With PBE, we obtain for PbBr2 (P42/mnm) a directionally averaged hole effective mass (harmonic mean) of 1.164 mₑ. Calculations on InGa2N3 (Imm2) with PBE yield a directionally averaged hole effective mass (harmonic mean) of 0.189 mₑ. Calculations on CsCuS2 (Cmcm) with r2SCAN (remark: doubtful) yield a directionally averaged hole effective mass (harmonic mean) of 2.415 mₑ. With r2SCAN, we obtain for hexagonal La2O3 (P-3m1) (remark: doubtful) a directionally averaged hole effective mass (harmonic mean) of 1.563 mₑ. Calculations on Ge2SeS (Pmc21) with LDA yield a directionally averaged hole effective mass (harmonic mean) of 0.433 mₑ. With PBE, we obtain for ordered Cs0.5Rb0.5Br (P4/mmm) (1/1 SL) (remark: doubtful) a directionally averaged hole effective mass (harmonic mean) of 1.365 mₑ. Calculations on KTlTeCl6 (R-3m) (2/2 SL) with PBE yield a directionally averaged hole effective mass (harmonic mean) of 2.015 mₑ. Calculations on SnPbSSe (Pmn21) (4 + 4 superlattice) with rVV10 yield a directionally averaged hole effective mass (harmonic mean) of 0.258 mₑ. With PBEsol, we obtain for ordered CdS0.5Se0.5 (P3m1) a directionally averaged hole effective mass (harmonic mean) of 0.218 mₑ. With LDA, we obtain for ordered W0.5Mo0.5SSe (P3m1) a directionally averaged hole effective mass (harmonic mean) of 0.759 mₑ. With RPBE, we obtain for ferroelectric lithium niobate (R3c) a directionally averaged hole effective mass (harmonic mean) of 1.912 mₑ. With PBE, we obtain for rock-salt calcium telluride (Fm-3m) a directionally averaged hole effective mass (harmonic mean) of 0.309 mₑ.